Calculated properties

formula	symmetry	method	result
Cl10 Cs3 N1 Re2	I4/mmm	r²SCAN+rVV10	mean Bader basin volume V_Bader of Cs 35.9 Å3; mean Bader basin volume V_Bader of Re 12.5 Å3; mean Bader basin volume V_Bader of N 13.7 Å3; mean Bader basin volume V_Bader of Cl 30.8 Å3
trisodium arsenide	Fm-3m	r²SCAN	mean Bader basin volume V_Bader of Na 10.7 Å3; mean Bader basin volume V_Bader of As 56.6 Å3
barium molybdate(VI)	P21/m	r²SCAN	mean Bader basin volume V_Bader of Ba 24.9 Å3; mean Bader basin volume V_Bader of Mo 10.5 Å3; mean Bader basin volume V_Bader of O 16.9 Å3
Pd1 Pt2 Rh4	R-3m	r²SCAN	mean Bader basin volume V_Bader of Rh 13.9 Å3; mean Bader basin volume V_Bader of Pd 14.3 Å3; mean Bader basin volume V_Bader of Pt 15.3 Å3
cubic dimagnesium germanide	-	r²SCAN	mean Bader basin volume V_Bader of Mg 7.3 Å3; mean Bader basin volume V_Bader of Ge 50.0 Å3
NaCl-type promethium mononitride	-	r²SCAN	mean Bader basin volume V_Bader of Pm 16.9 Å3; mean Bader basin volume V_Bader of N 16.3 Å3
Ag(C6H6N4)(PF6)	P-1	r²SCAN+rVV10	mean Bader basin volume V_Bader of Ag 21.7 Å3; mean Bader basin volume V_Bader of C 9.2 Å3; mean Bader basin volume V_Bader of P 2.1 Å3; mean Bader basin volume V_Bader of N 12.1 Å3; mean Bader basin volume V_Bader of H 5.2 Å3; mean Bader basin volume V_Bader of F 14.6 Å3
Ca4 Cu5 P6	Cmcm	r²SCAN	mean Bader basin volume V_Bader of Ca 13.0 Å3; mean Bader basin volume V_Bader of Cu 13.8 Å3; mean Bader basin volume V_Bader of P 24.1 Å3